DFT-HSE06 run on InGaZnO₄ (indium gallium zinc oxide) [P2/m, monoclinic], defect pair of a Mg-for-Zn substitution and a Li-for-Zn substitution, Ga and Zn ordered in rows, charge 0, spin 1/2, about C1 symmetry, nucleus: Zn with 4 O at 1.97 to 2.03 Å, 2.03 Å from the atom with the most spin finished: eQV_zz/h (⁶⁷Zn) = 13.3 MHz, nuclear quadrupole coupling asymmetry η = 0.42, Voronoi atomic spin population ρ = -0.001 electrons, integrated s spin density inside the atomic PAW sphere = -0.004 electrons, p-projected spin magnetization within the atom's PAW sphere = -0.005 electrons, d-projected spin magnetization within the atom's PAW sphere = 0.007 electrons
DFT-HSE06 run on ZnO (zinc oxide), Re-for-Zn substitution, charge +2, spin 3/2, about Cs symmetry, nucleus: Zn with 4 O at 1.92 to 2.09 Å, 3.06 Å from the atom with the most spin, mean of 2 alike finished: eQV_zz/h (⁶⁷Zn) = 30.4 MHz, nuclear quadrupole coupling asymmetry η = 0.27, Voronoi atomic spin population ρ = 0.008 electrons, integrated s spin density inside the atomic PAW sphere = 0.005 electrons, p-projected spin magnetization within the atom's PAW sphere = 0.001 electrons, d-projected spin magnetization within the atom's PAW sphere = 0.002 electrons
DD-PBE0 on HSE06 geometries run on GaN (gallium nitride), defect pair of F at an interstitial site and a Zn-for-Ga substitution, charge -1, spin 1/2, about Cs symmetry, nucleus: Zn with 3 N at 1.95 to 2.02 Å and 1 F at 1.96 Å, part of the defect, 2.91 Å from the atom with the most spin finished: eQV_zz/h (⁶⁷Zn) = 50.6 MHz, Voronoi atomic spin population ρ = 0.003 electrons